First-principles data

HSE06@PBE run on Sb2STe2 (R3m, #160), atomically thin sheet, 2-layer (remark: doubtful) finished: E_vac − E_VBM = 5.8 eV
HSE06@PBE run on 3R-MoSe2, atomically thin sheet, 3-layer (remark: doubtful) finished: E_vac − E_VBM = 5.1 eV
DFT-LDA run on Zn3SSeTe (Cm), (010) surface, 6.1 Å film finished: E_vac − E_VBM = 5.9 eV
HSE06@PBE run on hexagonal Y2O3 (P-3m1, #164), (11-20) face, d_slab = 3.6 Å finished: E_vac − E_VBM = 5.8 eV
HSE03 run on GeSb2Se4 (R3m, #160), atomically thin sheet, 1-layer (remark: doubtful: the step to a band edge, which was taken from another method's bands, may not hold here) finished: E_vac − E_VBM = 5.7 eV
HSE06@PBE run on AlCl3 (C2/m, #12), atomically thin sheet, 3-layer finished: E_vac − E_VBM = 8.8 eV
rev-vdW-DF2 run on Ga2SeS, V(S)⁰ in a sheet, cell size N_atoms = 36 (remark: doubtful) finished: E_vac − E_VBM = 5.8 eV
HSE06@PBE run on orthorhombic tridymite (SiO2) (C222_1, #20), (1 1 0) face, d_slab = 4.4 Å finished: E_vac − E_VBM = 9.7 eV [experimental value: SiO2 (amorphous): ionisation energy = 9.4 eV]
PBE+D3(BJ) run on InGaSe2 (P6_3mc, #186), atomically thin sheet, 1-layer (remark: doubtful) finished: E_vac − E_VBM = 5.8 eV
HSE06@PBE run on GeSi5 (P3m1), (11-20) surface, 3.9 Å film, hydrogen-capped finished: E_vac − E_VBM = 5.5 eV
DFT (PBE) run on beta-Si3N4, (0001) face, d_slab = 4.4 Å finished: E_vac − E_VBM = 5.8 eV
r²SCAN+rVV10 run on Sc2SeTe2, sheet finished: E_vac − E_VBM = 5.6 eV